Calculated properties

Task: estimate the DD-RSH-CAM result for Mg3HgTe4 in Amm2.
Answer: computed band gap 2.1 eV

Task: estimate the LDA (VWN) result for NaAsF6 in R-3.
Answer: computed band gap 5.5 eV